Simulation summary

[PBEsol+DMFT] PdCsO₆I [P312, trigonal]: largest lasting moment of a d shell in the paramagnet = 0.000 μB, largest instantaneous moment of a d shell = 1.112 μB
[PBEsol+DMFT] NiPd₃Zr₃As₄ [Pm, monoclinic]: largest lasting moment of a d shell in the paramagnet = 0.014 μB, largest instantaneous moment of a d shell = 0.990 μB
[PBEsol+DMFT] Mn₆CaAs₄ [P6̄m2, hexagonal] (remark: not the ground state): largest lasting moment of a d shell in the paramagnet = 3.374 μB, largest instantaneous moment of a d shell = 3.568 μB
[PBEsol+DMFT] Heusler FeCo₂Si, substitutional W impurity at the Fe site (W(Fe)), 1 out of 8: largest lasting moment of a d shell in the paramagnet = 2.515 μB, largest instantaneous moment of a d shell = 2.718 μB
[PBEsol+DMFT] InRuBa₂O₆ [Fm3̄m, cubic] (remark: not the ground state): largest lasting moment of a d shell in the paramagnet = 2.394 μB, largest instantaneous moment of a d shell = 2.703 μB
[PBEsol+DMFT] Ni₂Cu₂Ca₃As₄ [P3̄m1, trigonal], substitutional Hf impurity at the Ca site (Hf(Ca)) (next to 6 As and 6 Cu), 1 out of 9: largest lasting moment of a d shell in the paramagnet = 0.086 μB, largest instantaneous moment of a d shell = 1.030 μB
[PBEsol+DMFT] Co₇LiMn₄Si₄ [Fd3̄m, cubic], far configuration: largest lasting moment of a d shell in the paramagnet = 3.368 μB, largest instantaneous moment of a d shell = 3.545 μB
[PBEsol+DMFT] SrRuO₃ (SRO) [Imma, orthorhombic]: largest lasting moment of a d shell in the paramagnet = 1.207 μB, largest instantaneous moment of a d shell = 1.852 μB, mass enhancement of the quasiparticles = 2.566
[PBEsol+DMFT] Co2PtNi8 [C2/m]: largest lasting moment of a d shell in the paramagnet = 1.234 μB, largest instantaneous moment of a d shell = 1.745 μB, mass enhancement of the quasiparticles = 2.489
[PBEsol+DMFT] Rh8InGaAl6 [I4/mmm]: largest lasting moment of a d shell in the paramagnet = 0.046 μB, largest instantaneous moment of a d shell = 1.130 μB, mass enhancement of the quasiparticles = 1.085
[PBEsol+DMFT] fct PtCo, substitutional Mn impurity at the Pt site (Mn(Pt)), 6.25% Mn doping: largest lasting moment of a d shell in the paramagnet = 3.657 μB, largest instantaneous moment of a d shell = 3.808 μB
[PBEsol+DMFT] Cu₄Pd₅ [I4/mmm, tetragonal], (1 1 0) surface plane, 5.7 Å thick layer: largest lasting moment of a d shell in the paramagnet = 0.044 μB, largest instantaneous moment of a d shell = 0.598 μB, mass enhancement of the quasiparticles = 1.042
[PBEsol+DMFT] Fe₄ScP₂ [P4₂/mnm, tetragonal], (1 0 0) surface plane, 10.2 Å thick layer: largest lasting moment of a d shell in the paramagnet = 2.007 μB, largest instantaneous moment of a d shell = 2.442 μB, mass enhancement of the quasiparticles = 2.507
[PBEsol+DMFT] Co₆PtIrSi₄ [Pm, monoclinic]: largest lasting moment of a d shell in the paramagnet = 0.371 μB, largest instantaneous moment of a d shell = 1.421 μB, mass enhancement of the quasiparticles = 1.542
[PBEsol+DMFT] CoSmSb₂ [P4/nmm, tetragonal], (1 0 0) surface plane, 6.4 Å thick layer: largest lasting moment of a d shell in the paramagnet = 0.381 μB, largest instantaneous moment of a d shell = 1.470 μB, mass enhancement of the quasiparticles = 1.413
[PBEsol+DMFT] VPd5 [Cmmm], (010) surface, 5.7 Å film: largest lasting moment of a d shell in the paramagnet = 1.038 μB, largest instantaneous moment of a d shell = 2.119 μB, mass enhancement of the quasiparticles = 1.692
[PBEsol+DMFT] Al₃CuNiCo [P4mm, tetragonal], (1 1 0) surface plane, 8.1 Å thick layer: largest lasting moment of a d shell in the paramagnet = 0.366 μB, largest instantaneous moment of a d shell = 1.372 μB, mass enhancement of the quasiparticles = 1.366
[PBEsol+DMFT] Co₅Zr [F4̄3m, cubic], substitutional Cu impurity at the Co site (Cu(Co)) (16-fold site), 1 out of 20: largest lasting moment of a d shell in the paramagnet = 1.566 μB, largest instantaneous moment of a d shell = 1.848 μB
[PBEsol+DMFT] Pd₇ZrAs₂ [Fmmm, orthorhombic]: largest lasting moment of a d shell in the paramagnet = 0.028 μB, largest instantaneous moment of a d shell = 0.760 μB
[PBEsol+DMFT] Ni₂V₂O₇ (nickel pyrovanadate) [C2/c, monoclinic] (remark: not the ground state): largest lasting moment of a d shell in the paramagnet = 1.838 μB, largest instantaneous moment of a d shell = 1.889 μB
[PBEsol+DMFT] Al₅NiCo₂ [R3̄m, rhombohedral], substitutional Hg impurity at the Al site (Hg(Al)) (site 3 of 3), 5% Hg doping: largest lasting moment of a d shell in the paramagnet = 0.835 μB, largest instantaneous moment of a d shell = 1.589 μB
[PBEsol+DMFT] MnTe2S6 [C2/m]: largest lasting moment of a d shell in the paramagnet = 3.197 μB, largest instantaneous moment of a d shell = 3.425 μB
[PBEsol+DMFT] Co₈HfMg₃ [P3m1, trigonal], neutral Mg monovacancy (V(Mg)) (next to 12 Co and 4 Mg), 36-atom simulation cell: largest lasting moment of a d shell in the paramagnet = 0.595 μB, largest instantaneous moment of a d shell = 1.525 μB
[PBEsol+DMFT] GaCoFe₂C [P2/m, monoclinic], substitutional B impurity at the C site (B(C)), 1 out of 6: largest lasting moment of a d shell in the paramagnet = 1.068 μB, largest instantaneous moment of a d shell = 1.992 μB
[PBEsol+DMFT] Ga₂NiIr₄Mg [P4/mmm, tetragonal], neutral Ga monovacancy (V(Ga)) (site 2 of 2), 32-atom simulation cell: largest lasting moment of a d shell in the paramagnet = 0.345 μB, largest instantaneous moment of a d shell = 1.102 μB
[PBEsol+DMFT] Ni₈Fe₃ [C2/m, monoclinic], (0 0 1) surface plane, 8.6 Å thick layer: largest lasting moment of a d shell in the paramagnet = 2.704 μB, largest instantaneous moment of a d shell = 2.857 μB
[PBEsol+DMFT] FeTi₃N [Cmcm, orthorhombic]: largest lasting moment of a d shell in the paramagnet = 0.179 μB, largest instantaneous moment of a d shell = 1.765 μB
[PBEsol+DMFT] GaMn₄CuSe₈ [I4̄m2, tetragonal], substitutional Ge impurity at the Mn site (Ge(Mn)), 1 out of 8: largest lasting moment of a d shell in the paramagnet = 3.792 μB, largest instantaneous moment of a d shell = 3.937 μB
[PBEsol+DMFT] WNb₃C₄ [Fmm2, orthorhombic]: largest lasting moment of a d shell in the paramagnet = 0.090 μB, largest instantaneous moment of a d shell = 1.655 μB, mass enhancement of the quasiparticles = 1.055
[PBEsol+DMFT] AgPt₉V₂ [P4/mmm, tetragonal], substitutional Ir impurity at the Pt site (Ir(Pt)) (site 1 of 4), 1 out of 18: largest lasting moment of a d shell in the paramagnet = 0.739 μB, largest instantaneous moment of a d shell = 1.982 μB
[PBEsol+DMFT] AlMn₈Zr₃ [P3m1, trigonal], substitutional Ta impurity at the Zr site (Ta(Zr)) (next to 12 Mn and 4 Zr), 1 out of 9: largest lasting moment of a d shell in the paramagnet = 0.790 μB, largest instantaneous moment of a d shell = 2.178 μB
[PBEsol+DMFT] VHf₃C₂As₂ [P3m1, trigonal]: largest lasting moment of a d shell in the paramagnet = 0.250 μB, largest instantaneous moment of a d shell = 1.842 μB